Simulation summary

| formula | symmetry | system | functional | remark | result |
|---|---|---|---|---|---|
| rutile GeO2 | P42/mnm | Si on Ge's site next to a vacancy of O, charge 0, C2v symmetry | RPBE at r²SCAN's lattice | - | defect bond length d_Si-O (shortest) 1.682 Å |
| amorphous SiO2 with 2.1 OSiMe3 and 2.1 OH per nm² | - | surface Si atom (bonded to O and 2 C, and to O of the adsorbate; 1.7 Å below the adsorbate-free surface's top heavy atom) beside reacted atomic O (turned into CH3O (with CH3 from the slab, on Si)), coverage 0.69 per nm² | r²SCAN+rVV10 | one small patch, and a learned potential made the glass; the surface is metastable, as it has a lower form; other products may be lower | Si-O bond distance 1.65 Å; minimum bond distance r$_{min}$(Si–C) 1.85 Å; longest Si–C bond length 1.86 Å; Si–O bond length to the adsorbate 1.64 Å |
| OH/H-terminated Si(100)-(2×1) (one of each per dimer, all OH on the same side of the dimer row) | - | surface Si atom (bonded to O and 2 Si, and to I of the adsorbate; 0.8 Å below the adsorbate-free surface's top heavy atom) beside reacted HI (split into I (on Si) and H (on Si)), coverage 0.85 per nm² | r²SCAN+rVV10 | the surface is metastable, as it has a lower form; other products may be lower | Si-O bond distance 1.65 Å; min. Si-Si bond distance 2.40 Å; upper end of the Si–Si bond-length range 2.41 Å; Si–I bond length to the adsorbate 2.53 Å |
| dimer-reconstructed Si$_{0.5}$Ge$_{0.5}$(100) bearing OH on Si and H on Ge in all dimers, in an alternating left-right pattern along the row | - | surface Si atom (bonded to O and Ge, and to F and Cl of the adsorbate; 0.5 Å above the adsorbate-free surface's top heavy atom) beside reacted ClF3 (split into Cl (on Si) and 3 × F (on Si)), coverage 0.82 per nm² | r²SCAN+rVV10 | one random arrangement of the alloy; other products may be lower | Si-O bond distance 1.65 Å; Si-Ge bond distance 2.35 Å; Si–F bond length to the adsorbate 1.59 Å; Si–Cl bond length to the adsorbate 2.04 Å |